Calculated properties

Crystal  Space group  Case  Method  Remark  Result
amorphous In-Ga-Zn-O (In:Ga:Zn = 3:1:1)  -  Ga atom (neighbours O at 1.88, 1.93, 1.95, 1.95 and 1.98 Å; nearest metal Zn at 2.90 Å; 2.38 Å from the defect) at interstitial H (charge +1; as a hydroxyl; nearest metals Ga at 2.4 Å, In at 2.6 Å, Ga at 2.6 Å, In at 2.9 Å and In at 2.9 Å)  HSE06 ΔSCF on r2SCAN geometries  not checked against measurements; a learned potential made the glass; without the cell's charged background, about 0.2 eV higher per unit of positive charge  Ga 2p core-level shift (CLS) from the mean Ga binding energy in the pristine film 0.04 eV
4H-SiC  No. 186  Ga–C defect pair (Ga_Si–C_i), 4H polytype, charge +1, on the Si site with 4 C at 1.89 to 1.90 Å and the C site with 4 Si at 1.89 Å, atom: Ga with 5 C at 1.95 to 2.47 Å, part of the defect  HSE06 ΔSCF on r2SCAN geometries  such values missed their lab check, which had only other elements  Ga 2p XPS chemical shift vs. Ga on the Si site (q = -1) 1.55 eV
amorphous gallium-zinc oxide (1:1 Ga:Zn)  -  Ga atom (neighbours O at 1.82, 1.85 and 1.86 Å; H at 1.65 Å; nearest metal Zn at 3.03 Å; 1.65 Å from the defect) at an O vacancy holding one H (charge +1; as H on metal; the missing O was bonded to 2 Ga and 1 Zn; nearest metals Zn at 1.9 Å, Ga at 2.0 Å, Ga at 3.1 Å, Zn at 3.3 Å and Zn at 3.5 Å)  LAK ΔSCF on r2SCAN geometries  not checked against measurements; a learned potential made the glass; without the cell's charged background, about 0.2 eV higher per unit of positive charge  Ga 2p core-level shift (CLS) from the mean Ga binding energy in the pristine film 0.12 eV
beta-Ga2O3  C2/m  Zn on Ga's site next to a vacancy of O, charge -1, on the O site with 3 Ga at 1.84 to 1.94 Å and the Ga site with 6 O at 1.94 to 2.07 Å, atom: Ga with 3 O at 1.89 to 1.94 Å and 1 Ga at 2.49 Å, 1.6 Å from the defect  PBEsol ΔSCF on r2SCAN geometries  such values missed their lab check, which had only other elements  Ga 2p binding energy shift with respect to the corresponding site in the pristine bulk -0.65 eV; Ga 2p core-level shift with respect to the site-averaged pristine bulk value -0.58 eV
Al2O3 on gallium-terminated (001) GaAs  -  Ga atom (bonded to 1 O at 2.26 Å and 2 As at 2.58 to 2.65 Å; 0.0 Å from the defect's centre; 0.2 Å into the GaAs from the interface) at a Ga dangling bond (backed by two As and one O) (charge -1; 0.2 Å into the GaAs from the interface) in a stack  HSE06 ΔSCF  atoms' shifts narrowly missed their lab check; one small model of the interface; includes a wider rearrangement of the stack  Ga 2p binding energy shift with respect to the same atom without the defect -0.75 eV
zinc-blende GaAs  No. 216  As–Se defect pair (As_Ga–Se_As), charge +1, atom: Ga with 3 As at 2.42 to 2.45 Å and 1 Se at 2.46 Å, 2.5 Å from the defect  PBEsol ΔSCF on r2SCAN geometries  such values missed their lab check, which had only other elements; one k-point can split like atoms by about 0.3 eV  Ga 2p core-level binding energy shift from the defect-free crystal 0.38 eV
amorphous indium-gallium oxide (1:5 In:Ga)  -  Ga atom (with a share of the trapped electrons; neighbours O at 1.89, 1.89 and 1.94 Å; nearest metal Ga at 2.49 Å; 4.55 Å from the defect) at an O vacancy holding one H (charge -1; as H on metal; the missing O was bonded to 3 Ga; nearest metals Ga at 1.6 Å, Ga at 1.8 Å, Ga at 2.5 Å, Ga at 3.4 Å and Ga at 3.6 Å)  r2SCAN ΔSCF  not checked against measurements; a learned potential made the glass; metals trap two of the electrons, and in HSE06 such forms are almost never as stable as charge +1; without the cell's charged background, about 0.2 eV higher per unit of positive charge  Ga 2p core-level shift (CLS) from the mean Ga binding energy in the pristine film -0.49 eV
amorphous In-Ga-Zn-O (In:Ga:Zn = 1:4:1)  -  Ga atom (with a share of the trapped electrons; neighbours O at 1.85, 1.91 and 2.02 Å; nearest metal In at 2.67 Å; 1.52 Å from the defect) at an O vacancy (charge 0; the missing O was bonded to 1 In, 1 Ga and 1 Zn; nearest metals Ga at 1.5 Å, In at 1.6 Å, Zn at 2.2 Å, Ga at 3.3 Å and Ga at 3.6 Å)  LAK ΔSCF on r2SCAN geometries  not checked against measurements; a learned potential made the glass  Ga 2p core-level shift (CLS) from the mean Ga binding energy in the pristine film 0.06 eV
zinc-blende GaP  -  Cd–Te defect pair (Cd_Ga–Te_P), charge 0, atom: Ga with 3 P at 2.33 to 2.34 Å and 1 Te at 2.60 Å, 2.6 Å from the defect  HSE06 ΔSCF on r2SCAN geometries  such values missed their lab check, which had only other elements; one k-point can split like atoms by about 0.3 eV  Ga 2p core-level binding energy shift from the defect-free crystal 0.23 eV
amorphous gallium-zinc oxide (2:1 Ga:Zn)  -  Ga atom (neighbours O at 1.89, 1.90, 2.08 and 2.12 Å; H at 1.63 Å; nearest metal Ga at 2.96 Å; 1.63 Å from the defect) at an O vacancy holding one H (charge -1; as H on metal; the missing O was bonded to 2 Ga and 1 Zn; nearest metals Ga at 1.6 Å, Zn at 1.8 Å, Ga at 3.1 Å, Zn at 3.4 Å and Ga at 3.5 Å)  r2SCAN ΔSCF  not checked against measurements; a learned potential made the glass; metals trap two of the electrons; without the cell's charged background, about 0.2 eV higher per unit of positive charge  Ga 2p core-level shift (CLS) from the mean Ga binding energy in the pristine film 0.18 eV
α-Al2O3  R-3c  Ga on Al's site next to Si on Al's site, charge -1, atom: Ga with 6 O at 2.10 to 2.58 Å, part of the defect  r2SCAN ΔSCF  such values missed their lab check, which had only other elements  Ga 2p XPS chemical shift vs. Ga on the Al site (q = 0) -2.56 eV; initial-state term of ΔE_B(Ga 2p) (reference: Ga on the Al site, defect charge 0) -2.18 eV; final-state screening term in ΔE_B(Ga 2p) relative to Ga_Al(q = 0) -0.38 eV
amorphous In-Ga oxide (In:Ga = 1:2)  -  Ga atom (neighbours O at 1.87, 1.87, 1.87 and 1.99 Å; H at 1.78 Å; nearest metal In at 3.00 Å; 1.78 Å from the defect) at interstitial H (charge -1; as H on metal; nearest metals Ga at 1.8 Å, In at 2.0 Å, In at 2.7 Å, Ga at 3.2 Å and In at 3.4 Å)  r2SCAN ΔSCF  not checked against measurements; a learned potential made the glass; usually not the lowest form at this charge; without the cell's charged background, about 0.2 eV higher per unit of positive charge  Ga 2p core-level shift (CLS) from the mean Ga binding energy in the pristine film -0.13 eV
Al2O3 on GaN(0001)  -  Ga atom (bonded to 3 N at 1.86 to 1.88 Å; 2.0 Å from the defect's centre; 4.1 Å into the GaN from the interface at the Ga face (0001) of GaN) at interstitial H (charge +1; 2.2 Å into the GaN from the interface at the Ga face (0001) of GaN) in a stack  HSE06 ΔSCF  atoms' shifts narrowly missed their lab check; one small model of the interface; the glass has partly ordered  Ga 2p core-level shift relative to the mean binding energy inside defect-free GaN 1.24 eV
amorphous In-Ga-Zn-O (In:Ga:Zn = 2:1:3)  -  Ga atom (neighbours O at 1.81, 1.88, 2.14 and 2.14 Å; H at 1.65 Å; nearest metal Zn at 2.94 Å; 1.65 Å from the defect) at an O vacancy holding one H (charge +1; as H on metal; the missing O was bonded to 2 In, 1 Ga and 1 Zn; nearest metals Ga at 1.7 Å, In at 2.2 Å, In at 2.5 Å, Zn at 2.5 Å and Ga at 3.2 Å)  LAK ΔSCF on r2SCAN geometries  not checked against measurements; a learned potential made the glass; without the cell's charged background, about 0.2 eV higher per unit of positive charge  Ga 2p core-level shift (CLS) from the mean Ga binding energy in the pristine film 0.25 eV
coherently strained Al0.25Ga0.75N on GaN(0001)  -  Ga atom (bonded to 3 N at 1.97 to 2.08 Å and 1 Ga at 2.67 Å; 1.8 Å from the defect's centre; 3.5 Å into the GaN from the interface at the Ga face (0001) of GaN) at an N vacancy (charge -1; 4.2 Å into the GaN from the interface at the Ga face (0001) of GaN) in a stack  PBEsol ΔSCF on HSE06 geometries  atoms' shifts narrowly missed their lab check; one small model of the interface; the alloy is an ordered stand-in  Ga 2p binding energy shift with respect to the same atom without the defect -0.79 eV; Ga 2p ΔBE, initial-state part (with defect minus without, same atom) -0.29 eV; contribution of final-state screening to the gallium 2p XPS shift compared with the same atom without the defect -0.50 eV
bixbyite In2O3  Ia-3  Ga on In's site next to a vacancy of In, charge -1, on the In site with 6 O at 2.13 to 2.23 Å, atom: Ga with 5 O at 1.88 to 2.12 Å, part of the defect  HSE06 ΔSCF on r2SCAN geometries  such values missed their lab check, which had only other elements  Ga 2p XPS chemical shift vs. Ga on the In site (q = 0) -0.37 eV
bilayer of a-Al2O3 on top of a-InGaZnO4  -  Ga atom (bonded to 6 O at 1.88 to 2.11 Å; bonded to the added O; 5.4 Å into the amorphous InGaZnO4 from the interface) at interstitial O (charge -2; 6.4 Å into the amorphous InGaZnO4 from the interface) in a stack  r2SCAN ΔSCF on HSE06 geometries  atoms' shifts narrowly missed their lab check; one small model of the interface; includes a wider rearrangement of the stack  Ga 2p binding energy shift with respect to the same atom without the defect -0.80 eV
low-density amorphous InGaZnO4 (5.24 g/cm³)  -  Ga atom (with a share of the trapped electrons; neighbours O at 1.86, 1.89 and 1.95 Å; nearest metal Ga at 2.58 Å; 1.44 Å from the defect) at an O vacancy with one H 2.1 Å away (charge -1; as H on metal; the missing O was bonded to 2 Ga and 1 Zn; the metals nearest to the vacant site are Ga at 1.4 Å, Ga at 1.4 Å, Zn at 1.9 Å, Ga at 3.8 Å and In at 3.8 Å)  HSE06 ΔSCF on r2SCAN geometries  not checked against measurements; a learned potential made the glass; metals trap two of the electrons, and in HSE06 such forms are almost never as stable as charge +1; without the cell's charged background, about 0.2 eV higher per unit of positive charge  Ga 2p core-level shift (CLS) from the mean Ga binding energy in the pristine film -0.44 eV
amorphous In-Ga-Zn-O (In:Ga:Zn = 3:2:1)  -  Ga atom (neighbours O at 1.81, 1.81, 1.86 and 1.94 Å; nearest metal Zn at 3.11 Å; 3.5 Å from the defect) at an O vacancy (charge +2; the missing O was bonded to 1 In and 2 Ga; nearest metals In at 1.9 Å, Ga at 2.2 Å, Ga at 2.7 Å, Ga at 3.4 Å and Ga at 3.5 Å)  LAK ΔSCF on r2SCAN geometries  not checked against measurements; a learned potential made the glass; includes a lasting rearrangement of the glass; without the cell's charged background, about 0.2 eV higher per unit of positive charge  Ga 2p core-level shift (CLS) from the mean Ga binding energy in the pristine film -0.69 eV
amorphous Al2O3 on β-Ga2O3(-201)  -  Ga atom (bonded to 5 O at 1.83 to 2.17 Å; 3.6 Å from the defect's centre; 0.2 Å into the β-Ga2O3 from the interface) at interstitial H (charge +1; 0.5 Å into the amorphous Al2O3 from the interface) in a stack  HSE06 ΔSCF  atoms' shifts narrowly missed their lab check; one small model of the interface; the glass has partly ordered  Ga 2p binding energy shift with respect to the same atom without the defect 0.33 eV
GaN/SiO2 heterostructure formed on the polar surfaces of GaN  -  Ga atom (bonded to 1 F at 1.76 Å and 3 N at 1.91 to 1.94 Å; bonded to the added F; 0.9 Å into the GaN from the interface at the Ga face (0001) of GaN) at a Ga dangling bond (backed by three N) with added F (charge 0; at the interface at the Ga face (0001) of GaN) in a stack  r2SCAN ΔSCF on HSE06 geometries  atoms' shifts narrowly missed their lab check; one small model of the interface  Ga 2p core-level shift relative to the mean binding energy inside defect-free GaN -0.27 eV
bilayer of a-HfO2 on top of a-InGaZnO4  -  Ga atom (bonded to 4 O at 1.82 to 1.91 Å; 3.2 Å from the defect's centre; 4.0 Å into the amorphous InGaZnO4 from the interface) at an O vacancy (charge 0; 2.4 Å into the amorphous InGaZnO4 from the interface) in a stack  PBEsol ΔSCF on HSE06 geometries  atoms' shifts narrowly missed their lab check; one small model of the interface; includes a wider rearrangement of the stack; atoms move off their sites  Ga 2p binding energy shift with respect to the same atom without the defect 0.18 eV; Ga 2p ΔBE, initial-state part (with defect minus without, same atom) 0.18 eV; contribution of final-state screening to the gallium 2p XPS shift compared with the same atom without the defect 0.00 eV
Al2SiO5 on GaN(0001)  -  Ga atom (bonded to 1 O at 1.89 Å and 3 N at 1.93 to 1.95 Å; bonded to the added O; 0.9 Å into the GaN from the interface at the Ga face (0001) of GaN) at a Ga dangling bond (backed by three N) with added OH (charge 0; 0.2 Å into the amorphous Al2SiO5 from the interface at the Ga face (0001) of GaN) in a stack  HSE06 ΔSCF  atoms' shifts narrowly missed their lab check; one small model of the interface  Ga 2p core-level shift relative to the mean binding energy inside defect-free GaN 0.48 eV
amorphous In-Ga-Zn-O (In:Ga:Zn = 1:1:2)  -  Ga atom (with a share of the trapped electrons; neighbours O at 1.85, 1.90 and 1.92 Å; nearest metal Zn at 2.57 Å; 1.43 Å from the defect) at an O vacancy (charge 0; the missing O was bonded to 1 Ga and 3 Zn; nearest metals Ga at 1.4 Å, Zn at 1.7 Å, Zn at 1.7 Å, Zn at 2.3 Å and Zn at 3.3 Å)  LAK ΔSCF on r2SCAN geometries  not checked against measurements; a learned potential made the glass  Ga 2p core-level shift (CLS) from the mean Ga binding energy in the pristine film -0.37 eV
amorphous In-Ga-Zn-O (In:Ga:Zn = 1:3:6)  -  Ga atom (with a share of the trapped electrons; neighbours O at 1.90, 1.94 and 1.99 Å; nearest metal Zn at 2.47 Å; 1.79 Å from the defect) at an O vacancy holding one H (charge -1; as H on metal; the missing O was bonded to 1 Ga and 3 Zn; nearest metals Zn at 1.7 Å, Ga at 1.8 Å, Zn at 2.1 Å, Zn at 2.1 Å and Ga at 3.4 Å)  LAK ΔSCF on r2SCAN geometries  not checked against measurements; a learned potential made the glass; it may ionize in a larger cell; metals trap two of the electrons, and in HSE06 such forms are almost never as stable as charge +1; without the cell's charged background, about 0.2 eV higher per unit of positive charge  Ga 2p core-level shift (CLS) from the mean Ga binding energy in the pristine film -0.81 eV
amorphous In-Ga-Zn-O (In:Ga:Zn = 4:1:1)  -  Ga atom (neighbours O at 1.91, 1.94, 2.01 and 2.08 Å; H at 1.55 Å; nearest metal In at 3.04 Å; 1.55 Å from the defect) at interstitial H (charge -1; as H on metal; nearest metals Ga at 1.6 Å, In at 2.8 Å, In at 3.1 Å, In at 3.3 Å and Ga at 3.3 Å)  HSE06 ΔSCF on r2SCAN geometries  not checked against measurements; a learned potential made the glass; usually not the lowest form at this charge; without the cell's charged background, about 0.2 eV higher per unit of positive charge  Ga 2p core-level shift (CLS) from the mean Ga binding energy in the pristine film -0.75 eV
amorphous In-Ga oxide (In:Ga = 3:1)  -  Ga atom (with a share of the trapped electrons; neighbours O at 1.86, 1.92 and 2.02 Å; nearest metal In at 2.68 Å; 2.37 Å from the defect) at interstitial H (charge -1; as a hydroxyl; nearest metals Ga at 2.3 Å, Ga at 2.4 Å, In at 2.8 Å, In at 3.0 Å and In at 3.1 Å)  HSE06 ΔSCF on r2SCAN geometries  not checked against measurements; a learned potential made the glass; it may ionize in a larger cell; metals trap two of the electrons, and in HSE06 such forms are almost never as stable as charge +1; without the cell's charged background, about 0.2 eV higher per unit of positive charge  Ga 2p core-level shift (CLS) from the mean Ga binding energy in the pristine film -0.78 eV
periclase (MgO)  -  Ga–H defect pair (Ga_Mg–H_i), charge 0, atom: Ga with 1 H at 1.46 Å and 3 O at 1.93 Å, part of the defect  r2SCAN ΔSCF  such values missed their lab check, which had only other elements  Ga 2p XPS chemical shift vs. Ga on the Mg site (q = +1) -0.87 eV; initial-state term of ΔE_B(Ga 2p) (reference: Ga on the Mg site, defect charge +1) -0.56 eV; final-state screening term in ΔE_B(Ga 2p) relative to Ga_Mg(q = +1) -0.31 eV
amorphous In-Ga-Zn-O (In:Ga:Zn = 2:1:2)  -  nearest metal to an H on metal at interstitial H (charge -1)  r2SCAN ΔSCF  not checked against measurements; a learned potential made the glass; without the cell's charged background, about 0.2 eV higher per unit of positive charge; some sites include a lasting rearrangement of the glass; most sites probably have a lower form  Ga 2p BE shift vs. the defect-free film's Ga mean (average of 5 Ga sites) -0.08 eV; lowest Ga 2p binding energy shift among 5 Ga sites with respect to the Ga average in the defect-free film -0.36 eV; highest Ga 2p core-level shift among 5 Ga sites, relative to the mean Ga 2p binding energy of the defect-free film 0.10 eV; Zn 2p BE shift vs. the defect-free film's Zn mean (average of 16 Zn sites) -0.07 eV; lowest Zn 2p binding energy shift among 16 Zn sites with respect to the Zn average in the defect-free film -0.72 eV; highest Zn 2p core-level shift among 16 Zn sites, relative to the mean Zn 2p binding energy of the defect-free film 0.35 eV
amorphous In-Ga oxide (In:Ga = 2:1)  -  Ga atom (neighbours O at 1.83, 1.89 and 1.90 Å; H at 1.53 Å; nearest metal Ga at 2.88 Å; 1.53 Å from the defect) at interstitial H (charge -1; as H on metal; nearest metals Ga at 1.5 Å, In at 2.5 Å, Ga at 2.6 Å, Ga at 3.1 Å and In at 3.4 Å)  HSE06 ΔSCF on r2SCAN geometries  not checked against measurements; a learned potential made the glass; usually not the lowest form at this charge; includes a lasting rearrangement of the glass; without the cell's charged background, about 0.2 eV higher per unit of positive charge  Ga 2p core-level shift (CLS) from the mean Ga binding energy in the pristine film -0.04 eV
amorphous gallium-zinc oxide (1:2 Ga:Zn)  -  Ga atom (with a share of the trapped electrons; neighbours O at 1.90, 1.91 and 1.94 Å; nearest metal Zn at 2.44 Å; 2.34 Å from the defect) at interstitial H (charge -1; as a hydroxyl; nearest metals Ga at 2.3 Å, Ga at 2.5 Å, Ga at 2.5 Å, Zn at 3.0 Å and Zn at 3.5 Å)  LAK ΔSCF on r2SCAN geometries  not checked against measurements; a learned potential made the glass; metals trap two of the electrons, and in HSE06 such forms are almost never as stable as charge +1; without the cell's charged background, about 0.2 eV higher per unit of positive charge  Ga 2p core-level shift (CLS) from the mean Ga binding energy in the pristine film -0.82 eV
amorphous In-Ga-Zn-O (In:Ga:Zn = 2:3:1)  -  Ga atom (with a share of the trapped electrons; neighbours O at 1.88, 1.91 and 1.95 Å; nearest metal In at 2.65 Å; 1.81 Å from the defect) at an O vacancy (charge 0; the missing O was bonded to 1 In and 2 Ga; nearest metals In at 1.3 Å, Ga at 1.8 Å, Ga at 2.4 Å, In at 3.3 Å and Zn at 3.5 Å)  HSE06 ΔSCF on r2SCAN geometries  not checked against measurements; a learned potential made the glass  Ga 2p core-level shift (CLS) from the mean Ga binding energy in the pristine film -0.45 eV